Calculated properties

Formula; System; Functional; Remark; Result
free pair of neutral germanium and molybdenum atoms; lowest electronic state found, head-on collision, by centre-of-mass energy; scalar-relativistic ωB97M-V; not checked against measurements; "distance of closest approach (at 1 eV) 1.868 Å; distance of closest approach (at 3 eV) 1.766 Å; distance of closest approach (at 10 eV) 1.587 Å; distance of closest approach (at 30 eV) 1.368 Å; distance of closest approach (at 100 eV) 1.094 Å; distance of closest approach (at 300 eV) 0.846 Å"
an isolated pair of neutral Ag and Os atoms; lowest electronic state found, head-on collision, by centre-of-mass energy; scalar-relativistic CCSD(T); "not checked against measurements; lacks spin-orbit coupling, which matters here"; "distance of closest approach (at 1 eV) 2.083 Å; distance of closest approach (at 3 eV) 1.959 Å; distance of closest approach (at 10 eV) 1.742 Å; distance of closest approach (at 30 eV) 1.485 Å; distance of closest approach (at 100 eV) 1.210 Å"
free pair of neutral strontium and platinum atoms; lowest electronic state found, head-on collision, by centre-of-mass energy; scalar-relativistic LDA; "not checked against measurements; lacks spin-orbit coupling, which matters here"; "distance of closest approach (at 1 eV) 1.770 Å; distance of closest approach (at 3 eV) 1.716 Å; distance of closest approach (at 10 eV) 1.592 Å; distance of closest approach (at 30 eV) 1.414 Å; distance of closest approach (at 100 eV) 1.175 Å"
an isolated pair of neutral C and Rh atoms; lowest electronic state found, head-on collision, by centre-of-mass energy; scalar-relativistic ωB97M-V; not checked against measurements; "distance of closest approach (at 1000 eV) 0.4053 Å; distance of closest approach (at 3000 eV) 0.2617 Å"
free pair of neutral magnesium and tellurium atoms; lowest electronic state found, head-on collision, by centre-of-mass energy; scalar-relativistic MP2; not checked against measurements; distance of closest approach (at 1000 eV) 0.531 Å
an isolated pair of neutral Cd and Ta atoms; lowest electronic state found, head-on collision, by centre-of-mass energy; scalar-relativistic MP2; not checked against measurements; distance of closest approach (at 300 eV) 0.966 Å
an isolated pair of neutral N and Fe atoms; lowest electronic state found, head-on collision, by centre-of-mass energy; scalar-relativistic Hartree-Fock; not checked against measurements; "distance of closest approach (at 10 eV) 1.183 Å; distance of closest approach (at 30 eV) 0.932 Å; distance of closest approach (at 100 eV) 0.711 Å; distance of closest approach (at 300 eV) 0.540 Å; distance of closest approach (at 1000 eV) 0.3566 Å; distance of closest approach (at 3000 eV) 0.2213 Å"
neutral Ar atom interacting with a second neutral Ar atom in vacuum; lowest electronic state found, head-on collision, by centre-of-mass energy; scalar-relativistic PBE0; the same calculation in r2SCAN missed its lab check on noble gases' repulsion below 80 eV; "distance of closest approach (at 1000 eV) 0.4554 Å; distance of closest approach (at 3000 eV) 0.2934 Å"